Bi₂PrO₄Cl (P4/mmm), hole carriers; r2SCAN + spin-orbit coupling; absolute Seebeck coefficient S(T = 300 K) at doping level N = 1e+18 cm⁻³ 599 μV K⁻¹; absolute Seebeck coefficient S(T = 300 K) at doping level N = 1e+19 cm⁻³ 402 μV K⁻¹; absolute Seebeck coefficient S(T = 300 K) at doping level N = 1e+20 cm⁻³ 213 μV K⁻¹; absolute Seebeck coefficient S(T = 300 K) at doping level N = 1e+21 cm⁻³ 88 μV K⁻¹
ilmenite-type CuVO3 (R-3), holes; HSE06 + spin-orbit coupling; absolute Seebeck coefficient S(T = 300 K) at doping level N = 1e+18 cm⁻³ 826 μV K⁻¹; absolute Seebeck coefficient S(T = 300 K) at doping level N = 1e+19 cm⁻³ 628 μV K⁻¹; absolute Seebeck coefficient S(T = 300 K) at doping level N = 1e+20 cm⁻³ 430 μV K⁻¹; absolute Seebeck coefficient S(T = 300 K) at doping level N = 1e+21 cm⁻³ 234 μV K⁻¹
Al₂AuCuTe₄ (I-4), hole carriers; HSE06 + spin-orbit coupling; absolute Seebeck coefficient S(T = 300 K) at doping level N = 1e+18 cm⁻³ 457 μV K⁻¹; absolute Seebeck coefficient S(T = 300 K) at doping level N = 1e+19 cm⁻³ 266 μV K⁻¹; absolute Seebeck coefficient S(T = 300 K) at doping level N = 1e+20 cm⁻³ 106 μV K⁻¹; absolute Seebeck coefficient S(T = 300 K) at doping level N = 1e+21 cm⁻³ 36 μV K⁻¹
Mg2PN3 (Cmc21), electrons; r2SCAN + spin-orbit coupling; absolute Seebeck coefficient S(T = 300 K) at doping level N = 1e+18 cm⁻³ -375 μV K⁻¹; absolute Seebeck coefficient S(T = 300 K) at doping level N = 1e+19 cm⁻³ -187 μV K⁻¹; absolute Seebeck coefficient S(T = 300 K) at doping level N = 1e+20 cm⁻³ -60 μV K⁻¹; absolute Seebeck coefficient S(T = 300 K) at doping level N = 1e+21 cm⁻³ -47 μV K⁻¹